formula, case, functional, remark, "relative energy of the parent bulk polymorph, referenced to bulk monoclinic P21/c [meV per cation]"
"free-standing ZrO2 slab (parent phase: tetragonal P42/nmc, orientation: (110), cation layers: 6)", "indexed on a 3.6 × 3.6 × 5.2 Å cell, with 2 × (O replaced by 2 F) on each face per 26 Å² cell", HSE06 on r²SCAN+rVV10 geometries, not checked against measurements, 95.3
"free-standing Hf0.5Zr0.5O2 slab (parent phase: tetragonal P42/nmc, orientation: (001), cation layers: 6)", "indexed on a 3.6 × 3.6 × 5.2 Å cell, Hf and Zr in alternate planes, with 4 H2O taken up on each face per 26 Å² cell", HSE06 on r²SCAN+rVV10 geometries, not checked against measurements, 124.3